Calculated properties

Crystal	Space group	Theory	Calculated bandgap energy [eV]	measured
Se	C2221	hybrid DFT (HSE06)	2.09	Se (trigonal): band gap = 1.8 eV (300 K, direct)